Computed values

crystal & symmetry & method & atomic volume [Å³/atom] \\
\hline
Nb3V3S8 & Pm & GGA-PBEsol & 17.4 \\